Computed values

We ran DFT (r2SCAN) on the (012) surface of Sr2La2MgRuO8 in P-1 (ending in 2.5 O (out of 4 O) over Sr2La2MgRuO4) and found that its work function is 4.43 eV.
We ran DFT (r2SCAN) on Al1 Mn2 Ta1(100) in Fm-3m (outermost layer 2 Mn, subsurface TaAl) and found that its work function is 3.70 eV.